Simulation summary

Crystal & Space group & Case & Theory & Remark & Result \\
\hline
(2×1) Si(001) with H termination everywhere else & - & gain peak (mostly the Si-H stretch of SiH bonded to Ge and two Si) in the infrared difference spectrum (after less before, reacting groups only, field normal to the surface, 20 cm-1 line width) of the step Cl* + H* → HCl(g) (with one atom from each of two neighbouring top atoms that aren't dimerised (SiH-Cl and GeH-H); each site atom also has an outer H), in-plane cell area of 2.4 nm² & r2SCAN+rVV10 & the product may have lower forms & harmonic wavenumber 2161 cm-1 \\
quartz (SiO$_2$) & No. 154 & B at an interstitial site, charge +1, C1 symmetry, local vibrational mode: the 3rd highest of 3, mainly a stretch of O-B, in a phonon gap & r²SCAN & its lab check passed, but had no case like this; the structure may be metastable in r2SCAN; may lie within the host's longitudinal optical band & harmonic wavenumber 910 cm-1; harmonic wavenumber (¹⁰B in place of ¹¹B at the defect's B) 930 cm-1 \\